Computed values

Compound; System; Functional; Remark; Result
bare TiN(100) surface; reaction InMe3 → InMe2* + Me* (InMe3 = trimethylindium), cell footprint 1.16 nm²; RPBE//r2SCAN+rVV10; "r2SCAN+rVV10 missed its lab check on barriers; a structure isn't fully relaxed"; "activation energy Ea referenced to the adsorbed state 0.71 eV; transition-state level, with the zero of energy at the separated reactants 0.89 eV"
gaseous SrH⁺; singlet, cation of: strontium monohydride; ωB97X-D3(BJ); -; "stockholder (Hirshfeld) charge on Sr 1.29 e; stockholder (Hirshfeld) charge on H -0.29 e"
amorphous InGaZnO_x (In/Ga/Zn molar ratio 1/3/2); "O atom (of a hydroxyl; neighbours Ga at 1.94 Å (which has 5 O), Zn at 2.00 Å (4 O); H at 0.969 Å; 0.97 Å from the defect) at interstitial H (charge -1; as a hydroxyl; nearest metals Ga at 2.4 Å, Zn at 2.5 Å, In at 3.1 Å, Ga at 3.4 Å and Zn at 3.7 Å)"; r2SCAN meta-GGA; "such values missed their lab check; a learned potential made the glass; it may ionize in a larger cell; metals trap two of the electrons, and in HSE06 such forms are almost never as stable as charge +1; the sign means little, as η is near 1"; "¹⁷O NMR quadrupolar coupling parameter C_Q 7.06 MHz; EFG tensor asymmetry 1"
substitution of C2H3N3 for H2O in aqueous [Zn(H2O)6]²⁺ to form [Zn(C2H3N3)(H2O)5]²⁺; ligand, in any protonation state: 1,2,3-triazole; r2SCAN-D4/SMD//B3LYP-D4 with no outer waters; "the same calculation in ωB97M-V/SMD missed its lab check; the method's mean absolute error on like measurements is 8.8 log units"; decadic logarithm of the complexation constant at 25 °C 0.1